| crystal | space group | theory | lattice constant a [Å] | lattice constant b [Å] | lattice constant c [Å] |
|---|---|---|---|---|---|
| ordered In0.125Ga0.875As0.375Sb0.625 | Pm, No. 6 | r2SCAN | 6.981 | 4.236 | 14.73 |